K2AlF5·H2O [Cmcm] by HSE06 -> calculated band gap 8.35 eV
Cu4BaS4 [I4/m, no. 87] by r2SCAN -> mean atoms-in-molecules (AIM) charge on Ba 1.46 e, mean atoms-in-molecules (AIM) charge on Cu 0.58 e, mean atoms-in-molecules (AIM) charge on S -0.95 e
Y2O2Te [P63/mmc, no. 194] by r2SCAN+SOC -> VB spin splitting 0.00 meV, valence-band spin-splitting coefficient α 0.00 eV Å, magnitude of the conduction-band spin splitting 0.00 meV, coefficient α of the linear-in-k spin splitting in the conduction band 0.00 eV Å
Zn11MgY [C2/m, no. 12] by r2SCAN -> ħω_p (intraband, unscreened) 5.49 eV, unscreened plasma energy (minimum over polarisation directions) 4.73 eV, lowest volume plasmon energy Ep 12.26 eV, −Re(ε)/Im(ε) at a wavelength of 633 nm 0.16, absorptance averaged over the solar spectrum in the opaque limit 30 %, visible light transmittance of a 10 nm film 10 %
FeOTe [Cmmm, no. 65] by r2SCAN -> Te 5p orbital occupancy per atom 4.0, occupied Te 5p band center relative to the Fermi level -3.47 eV
Sc2PtAl8 [P4/mmm] by r2SCAN -> Sc 3d orbital occupancy per atom 2.2, occupied Sc 3d band center relative to the Fermi level -2.23 eV, Pt 5d orbital occupancy per atom 9.0, occupied Pt 5d band center relative to the Fermi level -5.29 eV, Al 3p orbital occupancy per atom 2.2, occupied Al 3p band center relative to the Fermi level -3.87 eV
K2Pa2O5F2 [I4/mmm] by r2SCAN -> heat of formation -3.49 eV per atom
TiCu2K2Te4 [C222, no. 21] by r2SCAN+rVV10 -> me* (DOS) 0.91 mₑ, Nc at 300 K 2.2e+19 per cm³, ΔE to next CB 0.33 eV, effective hole mass 0.66 mₑ, density of states effective mass of holes 0.69 mₑ, effective density of states at the valence band edge at 300 K 1.4e+19 per cm³
Ni3Mn2WP6O24 [P1, no. 1] by r2SCAN+U -> magnetic moment per atom 0.39 Bohr magnetons per atom
Ga2NiY8 [C2/m, no. 12] by r2SCAN -> electronic density of states at the Fermi level N(EF) 0.74 per eV per atom
Hf2MoPt [Fm-3m] by r2SCAN -> interband contribution to ε2 at 0.5 eV 61, interband contribution to ε2 at 0.75 eV 55, interband contribution to ε2 at 1 eV 40, interband contribution to ε2 at 1.25 eV 40, interband contribution to ε2 at 1.5 eV 37, interband contribution to ε2 at 2 eV 24
Al5Au2Y [Immm, no. 71] by r2SCAN -> mean ε2 over 800–2500 nm (interband only, no Drude term) 30
Pd6Sr2Ge [C2/m, no. 12] by r2SCAN -> CIE 1976 lightness 77, color coordinate a* 2, b* coordinate in CIELAB colour space 3, chroma (C*ab) 4
TaYBa2O6 [Fm-3m, no. 225] by r2SCAN -> electron band mass 0.67 mₑ
FeMn2F8 [I-42m, no. 121] by r2SCAN+U -> CIE 1976 lightness 31, color coordinate a* -8, b* coordinate in CIELAB colour space -17, chroma (C*ab) 19
NpSc2Na3S6 [C2/m, no. 12] by HSE06 -> calculated band gap 1.80 eV
SrPd3Sn2 [P6/mmm] by r2SCAN -> heat of formation -0.67 eV per atom
Zn8AuPt2 [Immm, no. 71] by r2SCAN -> mean atoms-in-molecules (AIM) charge on Pt -1.18 e, mean atoms-in-molecules (AIM) charge on Au -0.93 e, mean atoms-in-molecules (AIM) charge on Zn 0.41 e
AlHS [Pnnm] by r2SCAN+rVV10 -> electric field gradient Vzz at Al -4.61 ×10²¹ V/m², η of the EFG at Al 0.11, Al NQCC (absolute value) 16.3 MHz, maximum aluminum nuclear quadrupole resonance (NQR) frequency 4.89 MHz, electric field gradient Vzz at H 1.04 ×10²¹ V/m², η of the EFG at H 0.04
Mn2NiAuN [P4/mmm] by r2SCAN -> electronic density of states at the Fermi level N(EF) 0.40 per eV per atom
Y3La4SrSe8 [R-3m, no. 166] by r2SCAN+rVV10 -> intraband plasma frequency 4.31 eV, Fermi velocity vF (rms) 6.01 ×10⁵ m/s, product of electrical resistivity ρ and carrier mean free path λ 17.2 ×10⁻¹⁶ Ω m², lowest Drude plasma frequency 4.28 eV, maximum plasma frequency 4.36 eV, resistivity–mean free path product along the best axis 16.8 ×10⁻¹⁶ Ω m²
CaRbBr2Cl [P4/mbm, no. 127] by r2SCAN -> r²SCAN energy gap without spin-orbit interaction 5.42 eV
PtPdSi [P-62m, no. 189] by r2SCAN -> avg. Bader vol. (Pd) 15.4 Å^3, avg. Bader vol. (Pt) 18.6 Å^3, avg. Bader vol. (Si) 9.2 Å^3
InCdRbF6 [Imma, no. 74] by r2SCAN -> In 5p orbital occupancy per atom 0.5, centroid of the occupied In 5p PDOS (E_VBM = 0) -3.26 eV, F 2p orbital occupancy per atom 5.7, centroid of the occupied F 2p PDOS (E_VBM = 0) -2.14 eV